First-principles data

With SevenNet-0+D3(BJ) (machine-learned potential), we obtain for tetragonal O3 Pb1 Zr1 (P4mm, no. 99) (+1.2% biaxial strain in the (100) plane) an elastic strain energy of 2.885 meV atom⁻¹ and a mean in-plane stress σ$_{∥}$ (positive = tensile) of 2.485 GPa.
Calculations on monoclinic Hf1 O4 Ti1 (P2$_{1}$/m, no. 11) (+3.6% uniaxial strain along [010]) with SevenNet-l3i5+D3(BJ) (machine-learned potential) yield an elastic strain energy of 6.143 meV atom⁻¹ and a uniaxial stress (tension positive) of 4.888 GPa.
With PET-OMAD-S (machine-learned potential), we obtain for orthorhombic Ge1 O8 Sn3 (Cmmm, no. 65) (-1% uniaxial strain along [010]) an elastic strain energy of 1.291 meV atom⁻¹ and a uniaxial stress (tension positive) of -3.644 GPa.
With PET-OMat-S (machine-learned potential), we obtain for tetragonal O4 Ti1 V1 (I$\bar{4}$m2, no. 119) (+6.75% shear strain between [110] and [001]) an elastic strain energy of 6.947 meV atom⁻¹ and a shearing stress of 2.871 GPa.
With PET-OMat-S+D3(BJ) (machine-learned potential), we obtain for monoclinic S3 Sb4 Te3 (C2/m, no. 12) (-1% biaxial strain in the (001) plane) an elastic strain energy of 0.925 meV atom⁻¹ and a mean in-plane stress σ$_{∥}$ (positive = tensile) of -0.549 GPa.
Calculations on GaAlN2 (P4/mmm) (-1% uniaxial strain along [001]) with DFT (LDA) yield an elastic strain energy of 0.895 meV atom⁻¹ and a uniaxial stress (tension positive) of -3.334 GPa.
With DFT-PBE, we obtain for tetragonal Cd1 F4 Pb1 (P4/mmm, no. 123) (-1.5% uniaxial strain along [110]) an elastic strain energy of 1.261 meV atom⁻¹ and a uniaxial stress (tension positive) of -1.432 GPa.
With PET-OMat-S (machine-learned potential), we obtain for tetragonal Al2 Ni1 Ru1 (P4/mmm, no. 123) (+0.8% uniaxial strain along [001]) an elastic strain energy of 0.611 meV atom⁻¹ and a uniaxial stress (tension positive) of 1.809 GPa.
With DFT-r2SCAN, we obtain for stannite Cu$_{2}$HgSnSe$_{4}$ (+3% uniaxial strain along [001]) an elastic strain energy of 2.469 meV atom⁻¹ and a uniaxial stress (tension positive) of 1.123 GPa.
With PBE+D3(BJ), we obtain for orthorhombic Cd1 Te5 (Pmna, no. 53) (+1% uniaxial strain along [010]) (remark: doubtful) an elastic strain energy of 0.693 meV atom⁻¹.
Calculations on ScHf2Nb (Pmm2) (-0.75% biaxial strain in the (001) plane) with MACE-MPA-0 (machine-learned potential) yield an elastic strain energy of 1.226 meV atom⁻¹ and a mean in-plane stress σ$_{∥}$ (positive = tensile) of -1.229 GPa.
With MACE-MPA-0 (machine-learned potential), we obtain for wurtzite GaAs (P6$_{3}$mc, no. 186) (+3.6% uniaxial strain along [0001]) an elastic strain energy of 11.17 meV atom⁻¹ and a uniaxial stress (tension positive) of 4.071 GPa.
With PET-OMAD-S (machine-learned potential), we obtain for delta-WN (P$\bar{6}$m2, no. 187) (-2.25% biaxial strain in the (0001) plane, other dimensions held) an elastic strain energy of 26.56 meV atom⁻¹ and a mean in-plane stress σ$_{∥}$ (positive = tensile) of -19.88 GPa.
Calculations on monoclinic Ge3 N8 Sn3 (Pm, no. 6) (+2% uniaxial strain along [001]) with DFT-PBE yield an elastic strain energy of 1.681 meV atom⁻¹ and a uniaxial stress (tension positive) of 2.103 GPa.
With DFT-PBEsol, we obtain for rhombohedral Ga1 In1 O3 (R3c, no. 161) (+0.8% uniaxial strain along [11-20]) an elastic strain energy of 0.502 meV atom⁻¹ and a uniaxial stress (tension positive) of 1.822 GPa.
With DFT-PBE, we obtain for hexagonal N7 Nb6 Ta1 (P$\bar{6}$m2, no. 187) (+1.2% biaxial strain in the (0001) plane) an elastic strain energy of 6.759 meV atom⁻¹ and a mean in-plane stress σ$_{∥}$ (positive = tensile) of 8.406 GPa.
Calculations on tetragonal C2 Ge3 Si5 (I$\bar{4}$m2, no. 119) (+3% biaxial strain in the (001) plane) with PET-OMAD-S (machine-learned potential) yield an elastic strain energy of 16.60 meV atom⁻¹ and a mean in-plane stress σ$_{∥}$ (positive = tensile) of 5.170 GPa.
With MACE-MPA-0 (machine-learned potential), we obtain for orthorhombic Mo1 O9 W2 (Cmmm, no. 65) (-1.5% biaxial strain in the (100) plane) an elastic strain energy of 9.572 meV atom⁻¹ and a mean in-plane stress σ$_{∥}$ (positive = tensile) of -6.727 GPa.
With DFT-PBEsol, we obtain for brookite (TiO$_{2}$) (+2.4% biaxial strain in the (001) plane) (remark: doubtful) an elastic strain energy of 11.20 meV atom⁻¹.
With PET-OMAD-S (machine-learned potential), we obtain for orthorhombic In1 Sb1 (Pmmn, no. 59) (-3% uniaxial strain along [010]) (remark: doubtful) an elastic strain energy of 4.072 meV atom⁻¹ and a uniaxial stress (tension positive) of -0.013 GPa.
Calculations on tetragonal Ge1 Hf1 O8 Si2 (I$\bar{4}$m2, no. 119) (+2% biaxial strain in the (110) plane) with SevenNet-0 (machine-learned potential) yield an elastic strain energy of 7.818 meV atom⁻¹ and a mean in-plane stress σ$_{∥}$ (positive = tensile) of 5.944 GPa.
Calculations on a 2D sheet of Sn1 Te4 Zr1 (+1% biaxial strain in its plane) with MACE-MPA-0 (machine-learned potential) yield an elastic strain energy of 1.351 meV atom⁻¹ and an average in-plane stress (tensile positive) of 0.419 N/m.
Calculations on monoclinic Mg1 O6 Sn3 Zn2 (Pm, no. 6) (-1% biaxial strain in the (001) plane) with PBE+D3(BJ) yield an elastic strain energy of 1.189 meV atom⁻¹ and a mean in-plane stress σ$_{∥}$ (positive = tensile) of -1.084 GPa.
With MACE-MPA-0 (machine-learned potential), we obtain for rhombohedral Ge2 Si1 Sn1 (R3m, no. 160) (+2.4% biaxial strain in the (0001) plane, other dimensions held) an elastic strain energy of 11.41 meV atom⁻¹ and a mean in-plane stress σ$_{∥}$ (positive = tensile) of 2.802 GPa.
Calculations on zincblende ZnS (+1.6% biaxial strain in the (001) plane) with Stillinger-Weber (force field) yield an elastic strain energy of 2.571 meV atom⁻¹ and a mean in-plane stress σ$_{∥}$ (positive = tensile) of 1.303 GPa.
Calculations on In5Ga3Te3Se5 (Cm) (-1% uniaxial strain along [010]) with DFT (LDA) yield an elastic strain energy of 0.571 meV atom⁻¹ and a uniaxial stress (tension positive) of -0.647 GPa.
Calculations on rhombohedral C2 Fe1 Mn1 O6 (R$\bar{3}$, no. 148) (+3% biaxial strain in the (0001) plane) with PET-OMat-S (machine-learned potential) yield an elastic strain energy of 11.97 meV atom⁻¹ and a mean in-plane stress σ$_{∥}$ (positive = tensile) of 5.835 GPa.
Calculations on monoclinic Hf1 S1 Se1 (P2/m, no. 10) (+0.75% biaxial strain in the (100) plane) with PET-OMat-S+D3(BJ) (machine-learned potential) yield an elastic strain energy of 1.221 meV atom⁻¹ and a mean in-plane stress σ$_{∥}$ (positive = tensile) of 1.134 GPa.
Calculations on BaSrTi2O6 (Pmm2) (+2.4% uniaxial strain along [001], other dimensions held) with rigid-ion Morse (force field) (remark: doubtful) yield an elastic strain energy of 6.542 meV atom⁻¹ and a uniaxial stress (tension positive) of 6.866 GPa.
With PET-MAD-S 1.6 (machine-learned potential), we obtain for tetragonal N11 Si6 Y3 (P4bm, no. 100) (-2.25% biaxial strain in the (110) plane) an elastic strain energy of 13.79 meV atom⁻¹ and a mean in-plane stress σ$_{∥}$ (positive = tensile) of -8.435 GPa.
With PET-OMat-S (machine-learned potential), we obtain for WMoO6 (Fm-3m) (+1% biaxial strain in the (001) plane) an elastic strain energy of 4.902 meV atom⁻¹ and a mean in-plane stress σ$_{∥}$ (positive = tensile) of 5.464 GPa.
With PET-OMat-S (machine-learned potential), we obtain for Ir5CoAl6 (Cmmm) (+2% uniaxial strain along [100]) an elastic strain energy of 4.639 meV atom⁻¹ and a uniaxial stress (tension positive) of 5.537 GPa.